Calculated properties

Task: estimate the DFT (PBEsol) result for tetragonal MnFe5Ga4 (P4/mmm) (+2.25% shear strain between [100] and [001]) (remark: doubtful).
Answer: maximum first-shell Fe–neighbour separation r_max 2.932 Å

Q: What does M05 give for monoclinic TlInCl6 (C2) (-2.4% biaxial strain in the (001) plane)?
A: The computed lowest direct bandgap is 5.054 eV.

Task: estimate the DFT (r2SCAN) result for cubic CuPo (F-43m).
Answer: density of states within about 0.2 eV of the Fermi energy 0.728 states/eV per atom and Fermi-surface average of v_F 6.457 10⁵ m/s

Q: What does DFT (r2SCAN) give for tetragonal Sc4ZrTaCo6 (I4/mmm)?
A: The volume per atom is 15.6 A^3/atom.

Task: estimate the PET-OMat-S (machine-learned potential) result for trigonal ScAlSi2 (P-3m1).
Answer: wavenumber of the lowest-lying optical phonon at the Brillouin zone centre (negative if imaginary) 110.3 cm-1

Task: estimate the mTASK result for InGaAl5Sb7 (R3m).
Answer: electron effective mass m* 0.11 mₑ

Task: estimate the DFT (r2SCAN) result for orthorhombic Re5In (Cmmm).
Answer: elastic Debye temperature θ_D 282.5 K

Q: What does rev-vdW-DF2 give for orthorhombic MgCdGe2O4 (Pmm2)?
A: The imaginary part of the refractive index at 193 nm is 1.254.

Q: What does DFT (PBEsol) give for monoclinic FePt2Ni4 (C2/m)?
A: The volume per atom is 12.1 A^3/atom.

Q: What does DFT-LDA give for orthorhombic Mg2PdO3 (Immm) (remark: doubtful: a missing or small moment may come from starting with too little spin, or none)?
A: The computed E_g is 0.00 eV.

Task: estimate the PET-OMat-S (machine-learned potential) result for Ag2B2SSe3 (P1) (P1 order with 50% unlike pairs).
Answer: Hill shear modulus 24.11 GPa, VRH Young's modulus 65.03 GPa, ω_max(Γ) of the simulation cell 623.4 cm-1, energy measured from that of the C2 ordering with an unlike-pair fraction of 50% 1.638 meV/atom, ν_H 0.349 and longitudinal wave velocity of the polycrystalline aggregate 4.282 km s⁻¹

Task: estimate the DFT-LDA result for Sc2Ni9Ga (P4/mmm) (+1.2% biaxial strain in the (001) plane) (remark: doubtful).
Answer: E(ε) − E(0) 1.972 meV/atom and mean biaxial stress (tension positive) 2.114 GPa

Q: What does MACE-MPA-0 (machine-learned potential) give for tetragonal La2Rh4PtBi3 (P-4m2)?
A: The single-crystal elastic constant C44 is 22.70 GPa, the ν_H is 0.397, the longitudinal wave velocity of the polycrystalline aggregate is 3.268 km s⁻¹, the v_t (polycrystal) is 1.350 km s⁻¹ and the elastic Debye temperature θ_D is 161.2 K.

Task: estimate the vdW-DF result for orthorhombic Cs3NbO4 (Imm2) (+0.75% biaxial strain in the (001) plane) (remark: doubtful).
Answer: hole effective mass (harmonic mean over directions) 6.668 mₑ

Task: estimate the PBEsol+SOC result for cubic MnAl (Pm-3m) (+2.4% biaxial strain in the (001) plane, other dimensions held).
Answer: net spin moment 0.95 μB per atom

Q: What does DFT (PBEsol) give for tetragonal MgCrSi4O10 (P4/ncc)?
A: The net spin moment is 0.25 μB per atom.

Task: estimate the DFT (r2SCAN) result for tetragonal Ca2Ir4InGe3 (P-4m2) (-3.6% uniaxial strain along [001]).
Answer: ⟨ε_⊥⟩ 1.540 %

Q: What does HSE06+D3(BJ) give for monoclinic C2N2O6S2 (C2/c) (at 3 GPa)?
A: The computed lowest direct bandgap is 5.331 eV.

Task: estimate the DFT-LDA result for ilmenite-type MgGeO3 (R-3) (remark: doubtful: it includes the strain energy of another functional's geometry).
Answer: formation energy per atom -2.40 eV per atom
As measured, MgGeO3 (phase not stated) has a formation enthalpy of -1208.3 kJ/mol (298 K).

Q: What does DFT (r2SCAN) give for tetragonal Pt5CuP (P4/mmm)?
A: The a is 3.874 Å, the lattice constant c is 6.933 Å, the crystal density is 17.08 g/cm3, the ⟨d_NN⟩ is 2.515 Å, the shortest bond length from Cu to its first coordination sphere is 2.739 Å and the maximum first-shell Cu–neighbour separation r_max is 2.788 Å.

Task: estimate the MS1 result for BiSbO2Se (Cmmm).
Answer: formation energy per atom -0.88 eV per atom

Q: What does DFT (PBEsol) give for tetragonal Ag2Al (I4/mmm)?
A: The volume per atom is 16.0 A^3/atom.

Task: estimate the r2SCAN+SOC result for tetragonal Nb5Se4 (I4/m) (+2.25% shear strain between [001] and [100]).
Answer: density of states within about 0.2 eV of the Fermi energy 0.516 states/eV per atom

Q: What does SCAN give for BeCu2F4 (I-42m) (remark: doubtful)?
A: The hole effective mass (harmonic mean over directions) is 4.399 mₑ.